DFT results

4H-SiC, vacancy-O pair (Va(C)–O(C)), lowest-energy configuration for each charge state by hybrid DFT (HSE06) (remark: not checked against measurements) → defect level E(+1/0) − Ev, hydrostatic strain with ΔV/V₀ = -1.5% 1.783 eV, defect level E(+1/0) − Ev, hydrostatic strain with ΔV/V₀ = +1.5% 1.754 eV, (+1/0) charge transition level above the VBM at -2% biaxial strain in the (001) plane 1.811 eV, (+1/0) charge transition level above the VBM at +2% biaxial strain in the (001) plane 1.575 eV, (+1/0) charge transition level above the VBM at -1% strain under uniaxial stress along [100], most favorable defect orientation 1.703 eV, (+1/0) charge transition level above the VBM at +1% strain under uniaxial stress along [100], most favorable defect orientation 1.669 eV
Si, O at a substitutional site, lowest-energy configuration for each charge state by hybrid DFT (HSE06) (remark: a charge isn't stable at this strain) → defect level E(+1/0) − Ev, hydrostatic strain with ΔV/V₀ = -1.5% -0.075 eV, charge transition level ε(+1/0) relative to the VBM at -2% biaxial strain in the (001) plane, most favorable defect orientation -0.499 eV, charge transition level ε(+1/0) relative to the VBM at +2% biaxial strain in the (001) plane, most favorable defect orientation -0.062 eV, (+1/0) charge transition level above the VBM at -1% strain under uniaxial stress along [110], most favorable defect orientation -0.098 eV
hexagonal La2O3 (space group P-3m1), Mn on La's site, in its lowest form at each charge by hybrid DFT (HSE06) (remark: the supercell may bias an open shell's anisotropy; not checked against measurements) → defect level E(0/-1) − Ev, hydrostatic strain with ΔV/V₀ = -1.5% 2.305 eV, defect level E(0/-1) − Ev, hydrostatic strain with ΔV/V₀ = +1.5% 2.251 eV, (0/-1) charge transition level above the VBM at -2% biaxial strain in the (001) plane 2.078 eV, (0/-1) charge transition level above the VBM at +2% biaxial strain in the (001) plane 2.411 eV, (0/-1) charge transition level above the VBM at -1% strain under uniaxial stress along [100], most favorable defect orientation 2.249 eV, (0/-1) charge transition level above the VBM at +1% strain under uniaxial stress along [100], most favorable defect orientation 2.317 eV
monoclinic HfZrO4 (space group No. 7), C-Al pair (C(O)–Al(Hf)), ordered alloy, lowest-energy configuration for each charge state by hybrid DFT (HSE06) (remark: the pair may not be bound; the supercell may bias an open shell's anisotropy; its two charges lie on unlike sites or axes; not checked against measurements) → defect level E(0/-3) − Ev, hydrostatic strain with ΔV/V₀ = -1.5% 3.606 eV, defect level E(0/-3) − Ev, hydrostatic strain with ΔV/V₀ = +1.5% 3.567 eV, (0/-3) charge transition level above the VBM at -2% biaxial strain in the (001) plane 3.630 eV, ε(0/-3) − E_VBM under [100] uniaxial stress at -1% strain 3.581 eV, ε(0/-3) − E_VBM under [100] uniaxial stress at +1% strain 3.584 eV
alpha-quartz SiO2 (space group No. 154), Ir replacing Si, lowest-energy configuration for each charge state by hybrid DFT (HSE06) (remark: the supercell may bias an open shell's anisotropy; not checked against measurements) → defect level E(+1/0) − Ev, hydrostatic strain with ΔV/V₀ = -1.5% 2.219 eV, defect level E(+1/0) − Ev, hydrostatic strain with ΔV/V₀ = +1.5% 2.013 eV, (+1/0) charge transition level above the VBM at -2% biaxial strain in the (001) plane 2.354 eV, (+1/0) charge transition level above the VBM at +2% biaxial strain in the (001) plane 1.918 eV, (+1/0) charge transition level above the VBM at -1% strain under uniaxial stress along [100], most favorable defect orientation 2.155 eV, (+1/0) charge transition level above the VBM at +1% strain under uniaxial stress along [100], most favorable defect orientation 2.039 eV
polar orthorhombic HfO2 (space group No. 29), W replacing Hf, lowest-energy configuration for each charge state by hybrid DFT (HSE06) (remark: the supercell may bias an open shell's anisotropy; not checked against measurements) → defect level E(+2/+1) − Ev, hydrostatic strain with ΔV/V₀ = -1.5% 2.988 eV, defect level E(+2/+1) − Ev, hydrostatic strain with ΔV/V₀ = +1.5% 3.023 eV, (+2/+1) charge transition level above the VBM at -2% biaxial strain in the (001) plane 2.942 eV, ε(+2/+1) − E_VBM under [100] uniaxial stress at -1% strain 2.950 eV, ε(+2/+1) − E_VBM under [100] uniaxial stress at +1% strain 3.051 eV
alpha-Al2O3 (space group R-3c), interstitial O, in its lowest form at each charge by hybrid DFT (HSE06) (remark: not checked against measurements) → defect level E(0/-2) − Ev, hydrostatic strain with ΔV/V₀ = -1.5% 4.318 eV, defect level E(0/-2) − Ev, hydrostatic strain with ΔV/V₀ = +1.5% 4.224 eV, (0/-2) charge transition level above the VBM at +2% biaxial strain in the (001) plane 3.978 eV, (0/-2) charge transition level above the VBM at -1% strain under uniaxial stress along [100], most favorable defect orientation 4.297 eV, (0/-2) charge transition level above the VBM at +1% strain under uniaxial stress along [100], most favorable defect orientation 4.226 eV
diamond (C), vacancy, lowest-energy configuration for each charge state by hybrid DFT (HSE06) (remark: the spin is unsure) → defect level E(0/-1) − Ev, hydrostatic strain with ΔV/V₀ = -1.5% 2.242 eV, defect level E(0/-1) − Ev, hydrostatic strain with ΔV/V₀ = +1.5% 2.255 eV, charge transition level ε(0/-1) relative to the VBM at -2% biaxial strain in the (001) plane, most favorable defect orientation 2.232 eV, charge transition level ε(0/-1) relative to the VBM at +2% biaxial strain in the (001) plane, most favorable defect orientation 2.144 eV, (0/-1) charge transition level above the VBM at -1% strain under uniaxial stress along [110], most favorable defect orientation 2.219 eV, (0/-1) charge transition level above the VBM at +1% strain under uniaxial stress along [110], most favorable defect orientation 2.224 eV
beta-Ga2O3 (space group No. 12), N-F pair (N(O)–F(O)), lowest-energy configuration for each charge state by hybrid DFT (HSE06) (remark: the supercell may bias an open shell's anisotropy; its two charges lie on unlike sites or axes; not checked against measurements) → defect level E(+1/0) − Ev, hydrostatic strain with ΔV/V₀ = -1.5% 1.823 eV, defect level E(+1/0) − Ev, hydrostatic strain with ΔV/V₀ = +1.5% 1.801 eV, (+1/0) charge transition level above the VBM at -2% biaxial strain in the (001) plane 1.812 eV, (+1/0) charge transition level above the VBM at +2% biaxial strain in the (001) plane 1.743 eV, ε(+1/0) − E_VBM under [100] uniaxial stress at -1% strain 1.832 eV, ε(+1/0) − E_VBM under [100] uniaxial stress at +1% strain 1.789 eV
monoclinic InGaZnO4 (space group No. 10), vacancy-Sn pair (Va(Ga)–Sn(In)), ordered cation distribution, stable (not metastable) configuration for each charge state by hybrid DFT (HSE06) (remark: the supercell may bias an open shell's anisotropy; its two charges lie on unlike sites or axes; not checked against measurements) → defect level E(-1/-2) − Ev, hydrostatic strain with ΔV/V₀ = -1.5% 1.339 eV, defect level E(-1/-2) − Ev, hydrostatic strain with ΔV/V₀ = +1.5% 1.360 eV, (-1/-2) charge transition level above the VBM at -2% biaxial strain in the (001) plane 1.487 eV, (-1/-2) charge transition level above the VBM at +2% biaxial strain in the (001) plane 1.197 eV, ε(-1/-2) − E_VBM under [100] uniaxial stress at -1% strain 1.357 eV, ε(-1/-2) − E_VBM under [100] uniaxial stress at +1% strain 1.341 eV
AlN, O-C pair (O(N)–C(N)), lowest-energy configuration for each charge state by hybrid DFT (HSE06) (remark: its two charges lie on unlike sites or axes; not checked against measurements) → defect level E(+1/0) − Ev, hydrostatic strain with ΔV/V₀ = -1.5% 1.148 eV, defect level E(+1/0) − Ev, hydrostatic strain with ΔV/V₀ = +1.5% 1.143 eV, (+1/0) charge transition level above the VBM at +2% biaxial strain in the (001) plane 1.042 eV, (+1/0) charge transition level above the VBM at -1% strain under uniaxial stress along [100], most favorable defect orientation 1.168 eV, (+1/0) charge transition level above the VBM at +1% strain under uniaxial stress along [100], most favorable defect orientation 1.128 eV
diamond-cubic Ge (space group Fd-3m), Co on Ge's site, in its lowest form at each charge by hybrid DFT (HSE06) → defect level E(-1/-2) − Ev, hydrostatic strain with ΔV/V₀ = -1.5% 0.293 eV, defect level E(-1/-2) − Ev, hydrostatic strain with ΔV/V₀ = +1.5% 0.261 eV, charge transition level ε(-1/-2) relative to the VBM at -2% biaxial strain in the (001) plane, most favorable defect orientation 0.296 eV, charge transition level ε(-1/-2) relative to the VBM at +2% biaxial strain in the (001) plane, most favorable defect orientation 0.185 eV, (-1/-2) charge transition level above the VBM at +1% strain under uniaxial stress along [110], most favorable defect orientation 0.253 eV
monoclinic ZrO2 (space group No. 14), H-Al pair (H(i)–Al(Zr)), lowest-energy configuration for each charge state by hybrid DFT (HSE06) (remark: not checked against measurements) → defect level E(0/-2) − Ev, hydrostatic strain with ΔV/V₀ = -1.5% 4.390 eV, defect level E(0/-2) − Ev, hydrostatic strain with ΔV/V₀ = +1.5% 4.370 eV, (0/-2) charge transition level above the VBM at -2% biaxial strain in the (001) plane 4.516 eV, ε(0/-2) − E_VBM under [100] uniaxial stress at -1% strain 4.416 eV, ε(0/-2) − E_VBM under [100] uniaxial stress at +1% strain 4.333 eV
wurtzite GaN (space group P63mc), interstitial Fe, in its lowest form at each charge by hybrid DFT (HSE06) (remark: not checked against measurements) → defect level E(+3/+2) − Ev, hydrostatic strain with ΔV/V₀ = -1.5% 0.101 eV, defect level E(+3/+2) − Ev, hydrostatic strain with ΔV/V₀ = +1.5% 0.180 eV, (+3/+2) charge transition level above the VBM at -2% biaxial strain in the (001) plane 0.020 eV, (+3/+2) charge transition level above the VBM at +2% biaxial strain in the (001) plane 0.122 eV, (+3/+2) charge transition level above the VBM at -1% strain under uniaxial stress along [100], most favorable defect orientation 0.079 eV, (+3/+2) charge transition level above the VBM at +1% strain under uniaxial stress along [100], most favorable defect orientation 0.113 eV